Calculated properties

At the HSE06 ΔSCF on r2SCAN+rVV10 geometries level, a Hf atom (bonded to 3 N and C, and to 2 O of the surface) of intact adsorbed HfCp(NMe2)3 on adsorbate-free β-Ga₂O₃(010) (surface coverage 0.73 nm⁻²) (remark: its lab check passed, but had no case like this; the surface is metastable, as it has a lower form; partly dissociated, with a bond stretched by over 18%; its calibration, in a metal, may not carry over; a bond of the surface opens; less sure for a transition metal in a compound) shows a Hf 4f7/2 BE (vs. E_vac of the adsorbate-free surface, one-point calibration to experiment) of 22.53 eV. At the TASK level, nitrogen vacancy near the HfO₂/GaN(0001) interface (GaN side of interface 2, the N-face (000-1) of GaN facing HfO₂, 0.9 Å in, 3 Ga and 1 Hf neighbours) (remark: one site in one model; a metastable level in HSE06; the same calculation in HSE06 missed its lab check) shows an ε(+1/0) − E_VBM, GaN of 2.34 eV, an ε(0/-1) − E_VBM, GaN of 2.30 eV and an ε(-2/-3) − E_VBM, GaN of 3.01 eV.